Computed values

When Mg6Pt5Au (space group P2/m, no. 10) is calculated with r2SCAN+rVV10, the density of states within about 0.4 eV of the Fermi level is 0.228 states/eV per atom.

We ran optB88-vdW on Hf2PdH2 (space group I4/mmm, no. 139) and found that its density of states within about 0.4 eV of the Fermi level is 0.611 states/eV per atom.

When Au2InSn3 (space group P-6m2) is calculated with TPSS, the density of states within about 0.4 eV of the Fermi level is 0.456 states/eV per atom.

When the Sr_Ba defect in BaCaPtAl (space group R3m, no. 160) (1 in 7) is calculated with HSEsol, the density of states within about 0.4 eV of the Fermi level is 0.717 states/eV per atom.